Computed values

C (Fd-3m), substitutional Bi atom (Bi_C) by r2SCAN → nearest-neighbour distance dNN of Bi (neighbour: C), charge +1 1.92 Å, off-centre displacement of the Bi atom at charge +1 0.01 Å, nearest-neighbour distance dNN of Bi (neighbour: C), charge 0 1.95 Å, off-centre displacement of the Bi atom at charge 0 0.03 Å, nearest-neighbour distance dNN of Bi (neighbour: C), charge -1 1.98 Å, off-centre displacement of the Bi atom at charge -1 0.08 Å
Si2N2O (Cmc2_1), pair made of B substituting for Si and P substituting for Si (B_Si–P_Si), charge 0, atom: O with 1 P at 1.48 Å, 1.5 Å from the defect by r2SCAN ΔSCF (remark: such values missed their lab check) → O 1s core-level shift (CLS) referenced to the ideal bulk crystal -1.54 eV, initial-state O 1s binding-energy shift with respect to the pristine crystal -1.27 eV, ΔEB(O 1s) due to final-state effects (vs. the pristine host) -0.27 eV
alpha-quartz SiO2 (P3221), Al on Si's site by r2SCAN with HSE06 band edges + a polaron self-interaction correction (remark: such peaks were too low in GaN; this method missed its lab check on levels) → emission peak energy for radiative electron capture in charge state 0 3.84 eV
dissociation of adsorbed MoCl2 into adsorbed MoCl and Cl on N-precovered Mo(110) (7.1 N atoms per nm²), 1.12 nm² cell by harmonic transition-state theory on optB88-vdW//rev-vdW-DF2 (remark: the same calculation in rev-vdW-DF2 missed its lab check on clean surfaces' barriers; the layer rearranges into a higher form than its reference, and a lower one may exist; the saddle has no imaginary mode on a rigid slab) → log10 of the forward rate coefficient in s⁻¹ at 200 °C 12.3, log10 of the forward rate coefficient in s⁻¹ at 300 °C 12.4, log10 of the forward rate coefficient in s⁻¹ at 400 °C 12.4, 300 °C reverse rate constant per site at unit coverages, log10(k/s⁻¹) 10.5
Al(CH2CHCH2)Cl adsorbed on the Al/Ir termination of IrAl(110) by optB88-vdW//rev-vdW-DF2 (remark: the same calculation in rev-vdW-DF2 missed its lab check) → formation energy (reference phases: Al(s), CH4(g), HCl(g), H2(g)) -0.64 eV
bare Ru(0001) slab, tricarbonyl(2,3-dimethylbutadiene)ruthenium adsorbed on a full inhibitor layer of pyridine (bound by pyridine → pyridine*; 2.5 per nm²), 1.57 nm² cell by r2SCAN+rVV10 (remark: not checked against measurements; it binds more strongly between the inhibitors) → non-dissociative adsorption energy (negative if bound) -0.77 eV
monoclinic (P21/c) ZrO2 with La on 3.12% of the cation sites and Nb on 3.12% of the cation sites, stress-free, one quasi-random Zr30LaNbO64 cell by HSE06 (remark: not checked against measurements) → one third of the trace of the optical dielectric tensor 4.54
free-standing HfO2 slab (parent phase: monoclinic P21/c, orientation: (110), cation layers: 8), with 2 H2O taken up on each face per 38 Å² cell by r2SCAN on r2SCAN+rVV10 geometries (remark: the same calculation in r2SCAN+rVV10 missed its lab check) → surface formation energy (mean of both faces, relative to the crystal and free H2O at 0 K) 0.18 J m-2, integral adsorption energy per H2O, starting from the uncovered film (negative for exothermic uptake) -1.746 eV